Computed values

According to r2SCAN, S substituting for Al at the Σ5 (310)[001] symmetric tilt grain boundary in NiAl with the CsCl structure (replacing the least crowded aluminum atom, one solute atom for every 0.78 nm²) (remark: not checked against measurements) has a solute binding energy relative to a substitutional site in bulk NiAl, negative if bound of -0.83 eV.